Calculations on PtNi2W (space group Pnma, #62) with r2SCAN yield a bare Drude plasma energy of 3.53 eV, a minimum unscreened plasma energy over polarizations of 2.27 eV, a solar-weighted absorptance of an optically thick sample of 39 %, a visible light transmission (VLT) through a 10 nm film of 10 %, a hyperbolic bandwidth of 0.00 eV and an avg. Im ε_inter for λ from 800 to 2500 nm of 36.

Calculations on In4SbTe3 (space group I4/mmm, #139) with r²SCAN+rVV10 yield a bare Drude plasma energy of 6.20 eV, a minimum unscreened plasma energy over polarizations of 6.02 eV, a ħω of the lowest plasmon of 14.15 eV, a solar-weighted absorptance of an optically thick sample of 41 %, a visible light transmission (VLT) through a 10 nm film of 20 % and a hyperbolic bandwidth of 0.00 eV.